Computed values

PBEsol gives monoclinic Ge6SiC [Pm, No. 6] a mean nearest-neighbor distance dNN(Ge) of 2.285 Å.